Compound; Symmetry; Method; Result
ScCu3; R-3m, #166; r2SCAN meta-GGA; formation energy -0.2 eV per atom
RuO3; P6322; r2SCAN meta-GGA; nearest neighbours (Ru–O) 1.88 Å
LaTaON2; P21/c; r2SCAN meta-GGA; "electrons per atom (filled shells, La 5d) 1.2; band centre from the valence band top (filled shells, La 5d) -2.94 eV; electrons per atom (filled shells, La 4f) 0.2; band centre from the valence band top (filled shells, La 4f) -1.84 eV; electrons per atom (filled shells, Ta 5d) 2.5; band centre from the valence band top (filled shells, Ta 5d) -3.62 eV"
Al2Si2O7; C2/c, #15; r2SCAN meta-GGA; "mean Bader basin volume (Al) 3.4 Å³; mean Bader basin volume (Si) 2.7 Å³; mean Bader basin volume (O) 14.8 Å³"